Simulation summary

## NaInSi2O6 clinopyroxene (001), 5.1 Å thick film
HSE06 results
⟨d_NN⟩: 1.714 Å
slab thickness d between the centres of the outermost atoms: 4.997 Å
minimum atomic pair distance r_min: 1.555 Å